Compound & Space group & Case & Theory & Remark & Result \\
\hline
Pd2Si & P-62m & Zn migration by the vacancy mechanism, on Pd's site, paired with a vacancy of Pd, rich limits set by the pure elements or spontaneous vacancies, ignoring other compounds & RPBE on r²SCAN geometries & the same calculation in r2SCAN missed its lab check; diffusion in real samples may be far faster & activation energy of diffusion with equilibrium vacancies, Pd-rich 2.36 eV; activation energy of diffusion with equilibrium vacancies, Si-rich 1.37 eV \\
V$_{2}$AlC & P6$_{3}$/mmc & vacancy-assisted Re migration, on the Al sublattice, in a pair with one Al vacancy & r²SCAN & this method missed its lab check; diffusion in real samples may be far faster & activation energy of diffusion with equilibrium vacancies, referenced to bulk Al 4.50 eV \\
TaN & P-62m & vacancy-assisted vanadium migration, Ta-site species + V_Ta pair, chemical-potential range cut off by elemental precipitation or spontaneous vacancies, stability against other compounds not imposed & RPBE on r²SCAN geometries & the same calculation in r2SCAN missed its lab check; may not be converged with the cell's size; diffusion in real samples may be far faster & activation energy of diffusion with equilibrium vacancies, Ta-rich 5.93 eV; activation energy of diffusion with equilibrium vacancies, N-rich 3.96 eV \\
Ru$_{2}$Al$_{3}$ & I4/mmm & vacancy-assisted vanadium migration, Al-site species + V_Al pair, chemical-potential range cut off by elemental precipitation or spontaneous vacancies, stability against other compounds not imposed & optB86b-vdW on r²SCAN geometries & the same calculation in r2SCAN missed its lab check; diffusion in real samples may be far faster & activation energy of diffusion with equilibrium vacancies, Ru-rich 2.74 eV; activation energy of diffusion with equilibrium vacancies, Al-rich 3.85 eV \\
TiN & Fm-3m & vacancy-assisted Sc migration, Ti-site species + V_Ti pair, chemical-potential range cut off by elemental precipitation or spontaneous vacancies, stability against other compounds not imposed & optB86b-vdW on r²SCAN geometries & the same calculation in r2SCAN missed its lab check; diffusion in real samples may be far faster & activation energy of diffusion with equilibrium vacancies, Ti-rich 6.37 eV; activation energy of diffusion with equilibrium vacancies, N-rich 3.86 eV \\
Re & P63/mmc & Na migration by the vacancy mechanism, on Re's site, paired with a vacancy of Re & PBEsol on r²SCAN geometries & the same calculation in r2SCAN missed its lab check on differences between solutes & diffusion activation energy at the equilibrium vacancy concentration 4.69 eV; Q at fixed vacancy concentration 1.19 eV \\
TiAlN$_{2}$ & I4$_{1}$/amd & vacancy-assisted In migration, ordered compound, not a random alloy, X_N–V_N pair (X = migrating atom) & optB86b-vdW on r²SCAN geometries & the same calculation in r2SCAN missed its lab check; an upper bound; diffusion in real samples may be far faster & equilibrium-vacancy diffusion activation energy with the chemical potential set by N$_{2}$ 5.91 eV \\
RhAl & Pm-3m & Fe migration by the vacancy mechanism, on Rh's site, paired with a vacancy of Rh, rich limits set by the pure elements or spontaneous vacancies, ignoring other compounds & r²SCAN & this method missed its lab check; an upper bound; diffusion in real samples may be far faster & activation energy of diffusion with equilibrium vacancies, Rh-rich 5.29 eV; activation energy of diffusion with equilibrium vacancies, Al-rich 3.51 eV \\
AuAl$_{2}$ & Fm-3m & vacancy-assisted Ga migration, Al-site species + V_Al pair, chemical-potential range cut off by elemental precipitation or spontaneous vacancies, stability against other compounds not imposed & optB86b-vdW on r²SCAN geometries & the same calculation in r2SCAN missed its lab check; diffusion in real samples may be far faster & activation energy of diffusion with equilibrium vacancies, Au-rich 1.91 eV; activation energy of diffusion with equilibrium vacancies, Al-rich 2.57 eV \\
TiSi$_{2}$ & Cmcm & vacancy-assisted Ag migration, Si-site substitution plus Si vacancy, a < c < b cell convention, element-rich limits at the elemental phases or spontaneous vacancy onset, ignoring other compounds & optB86b-vdW on r²SCAN geometries & the same calculation in r2SCAN missed its lab check; diffusion in real samples may be far faster & activation energy of diffusion with equilibrium vacancies, Ti-rich 0.84 eV; activation energy of diffusion with equilibrium vacancies, Si-rich 1.69 eV \\
MoC & P-6m2 & vacancy-assisted Pt migration, C-site species + V_C pair, chemical-potential range cut off by elemental precipitation or spontaneous vacancies, stability against other compounds not imposed & r²SCAN & this method missed its lab check; an upper bound; diffusion in real samples may be far faster & activation energy of diffusion with equilibrium vacancies, Mo-rich 3.90 eV; activation energy of diffusion with equilibrium vacancies, C-rich 4.33 eV \\
ScAl & Pm-3m & Bi migration by the vacancy mechanism, starting from Bi on Sc's site and a vacancy of Sc, whose lowest pair has Bi moved to Al's site, rich limits set by the pure elements or spontaneous vacancies, ignoring other compounds & RPBE on r²SCAN geometries & the same calculation in r2SCAN missed its lab check; the whole cell distorts, so it may depend on the cell's size; may not be converged with the cell's size; an upper bound; diffusion in real samples may be far faster & activation energy of diffusion with equilibrium vacancies, Sc-rich 1.86 eV; activation energy of diffusion with equilibrium vacancies, Al-rich 1.00 eV \\
Ti & P6$_{3}$/mmc & vacancy-assisted K migration, on the Ti sublattice, in a pair with one Ti vacancy & RPBE on r²SCAN geometries & the same calculation in r2SCAN missed its lab check on differences between solutes; a structure wasn't relaxed in its final electronic state & diffusion activation energy at the equilibrium vacancy concentration 2.23 eV; Q at fixed vacancy concentration 0.15 eV \\
RuAl & Pm-3m & vacancy-assisted Sc migration, solute Sc substituted for Ru plus an Ru vacancy as the starting pair, whose minimum-energy configuration has Sc on the Al site, rich conditions bounded by the pure elements or by vacancies forming spontaneously, ignoring competing phases & r²SCAN & this method missed its lab check; an upper bound; diffusion in real samples may be far faster & activation energy of diffusion with equilibrium vacancies, Ru-rich 3.82 eV; activation energy of diffusion with equilibrium vacancies, Al-rich 2.39 eV \\
MoSi$_{2}$ & I4/mmm & vacancy-assisted Ir migration, solute Ir substituted for Si plus an Si vacancy as the starting pair, whose minimum-energy configuration has Ir on the Mo site, rich conditions bounded by the pure elements or by vacancies forming spontaneously, ignoring competing phases & PBEsol on r²SCAN geometries & the same calculation in r2SCAN missed its lab check; may not be converged with the cell's size; an upper bound; diffusion in real samples may be far faster & activation energy of diffusion with equilibrium vacancies, Mo-rich 1.81 eV; activation energy of diffusion with equilibrium vacancies, Si-rich 2.71 eV \\
Ni$_{2}$Al$_{3}$ & P-3m1 & vacancy-assisted Fe migration, Al-site species + V_Al pair, chemical-potential range cut off by elemental precipitation or spontaneous vacancies, stability against other compounds not imposed & RPBE on r²SCAN geometries & the same calculation in r2SCAN missed its lab check; diffusion in real samples may be far faster & activation energy of diffusion with equilibrium vacancies, Ni-rich 2.58 eV; activation energy of diffusion with equilibrium vacancies, Al-rich 3.58 eV \\
Ir & Fm-3m & vacancy-assisted Ca migration, on the Ir sublattice, in a pair with one Ir vacancy & RPBE on r²SCAN geometries & the same calculation in r2SCAN missed its lab check on differences between solutes & diffusion activation energy at the equilibrium vacancy concentration 3.43 eV; Q at fixed vacancy concentration 1.95 eV \\
Nb$_{4}$N$_{3}$ & I4/mmm & vacancy-assisted Mo migration, Nb-site species + V_Nb pair, chemical-potential range cut off by elemental precipitation or spontaneous vacancies, stability against other compounds not imposed & optB86b-vdW on r²SCAN geometries & the same calculation in r2SCAN missed its lab check; diffusion in real samples may be far faster & activation energy of diffusion with equilibrium vacancies, Nb-rich 5.50 eV; activation energy of diffusion with equilibrium vacancies, N-rich 3.49 eV \\
Ti$_{2}$N & P4$_{2}$/mnm & vacancy-assisted Rh migration, Ti-site species + V_Ti pair, chemical-potential range cut off by elemental precipitation or spontaneous vacancies, stability against other compounds not imposed & RPBE on r²SCAN geometries & the same calculation in r2SCAN missed its lab check; diffusion in real samples may be far faster & activation energy of diffusion with equilibrium vacancies, Ti-rich 5.11 eV; activation energy of diffusion with equilibrium vacancies, N-rich 3.34 eV \\
IrO$_{2}$ & P4$_{2}$/mnm & vacancy-assisted Co migration, Ir-site species + V_Ir pair, chemical-potential range cut off by elemental precipitation or spontaneous vacancies, stability against other compounds not imposed & PBEsol on r²SCAN geometries & the same calculation in r2SCAN missed its lab check; a lower path may be missing; diffusion in real samples may be far faster & activation energy of diffusion with equilibrium vacancies, Ir-rich 7.17 eV; activation energy of diffusion with equilibrium vacancies, O-rich 4.51 eV \\
Hf & P6$_{3}$/mmc & vacancy-assisted Sb migration, on the Hf sublattice, in a pair with one Hf vacancy & RPBE on r²SCAN geometries & the same calculation in r2SCAN missed its lab check on differences between solutes & diffusion activation energy at the equilibrium vacancy concentration 2.92 eV; Q at fixed vacancy concentration 0.68 eV \\
WC & P-6m2 & vacancy-assisted Sn migration, C-site species + V_C pair, chemical-potential range cut off by elemental precipitation or spontaneous vacancies, stability against other compounds not imposed & PBEsol on r²SCAN geometries & the same calculation in r2SCAN missed its lab check; an upper bound; diffusion in real samples may be far faster & activation energy of diffusion with equilibrium vacancies, W-rich 5.45 eV; activation energy of diffusion with equilibrium vacancies, C-rich 5.94 eV \\
RuTi & Pm-3m & Mn migration by the vacancy mechanism, on Ti's site, paired with a vacancy of Ti, rich limits set by the pure elements or spontaneous vacancies, ignoring other compounds & PBEsol on r²SCAN geometries & the same calculation in r2SCAN missed its lab check; may not be converged with the cell's size; an upper bound; a lower path may be missing; diffusion in real samples may be far faster & activation energy of diffusion with equilibrium vacancies, Ru-rich 5.00 eV; activation energy of diffusion with equilibrium vacancies, Ti-rich 6.51 eV \\
HfC & Fm-3m & vacancy-assisted Ir migration, C-site species + V_C pair, chemical-potential range cut off by elemental precipitation or spontaneous vacancies, stability against other compounds not imposed & RPBE on r²SCAN geometries & the same calculation in r2SCAN missed its lab check; diffusion in real samples may be far faster & activation energy of diffusion with equilibrium vacancies, Hf-rich 2.73 eV; activation energy of diffusion with equilibrium vacancies, C-rich 3.85 eV \\